DFT results

r2SCAN predicts that the (111) surface of Cs2SnS3 (Cmcm) has an IP of 4.56 eV.